Calculated properties

When the (100) surface of Al5Mn2V (I4/mmm, no. 139) (3.8 Å film) is calculated with PBEsol (remark: doubtful), the mean NN distance is 2.528 Å, the separation of the film's two opposite outermost atomic planes is 2.223 Å and the closest atom–atom distance is 2.492 Å.
When the (110) surface of MgAg8Sn2 (C2/m) (7.9 Å film) is calculated with r²SCAN+rVV10, the average DOS within approximately ±0.2 eV of the Fermi level is 0.405 states/eV per atom.
When RhNaSe2 (R-3m, no. 166) is calculated with PET-OMat-S (machine-learned potential), the Voigt–Reuss–Hill shear modulus is 25.67 GPa, the E_VRH is 66.34 GPa, the elastic constant C11 is 118.1 GPa, the elastic constant C12 is 36.06 GPa, the elastic constant C13 is 34.58 GPa and the elastic constant C33 is 59.18 GPa.
We ran Stillinger-Weber (force field) on Cd3HgS4 (Pmn21) and found that its atomic volume is 24.9 Å³/atom.
We ran HSE06 on a (001) thin film of Al4NiSc2Si2 (about 9 Å thick (on the ordered crystal's own axes), with Mg for the outermost Sc) and found that its computed VBM–CBM gap is 0.00 eV.
We ran r2SCAN on Y substituting for Hf (12-fold site) in Hf5Te4 (I4/m) (10% Y) and found that its cell parameter a is 10.93 Å, its lattice parameter c is 3.734 Å, its mean dopant–neighbour distance over the 12 closest atoms is 3.196 Å and its change in average atomic volume is 2.385 %.
We ran BEEF-vdW on Bi3SbTe6 (P2_1/m, no. 11) and found that its computed lowest direct band-gap energy E_dir is 0.652 eV.
When Zn2Ag2TeO6 (C2/m, no. 12) is calculated with DD-r²SCANH, the computed widest gap in the density of states around EF is 3.049 eV and the computed energy gap between occupied and unoccupied states is 3.049 eV.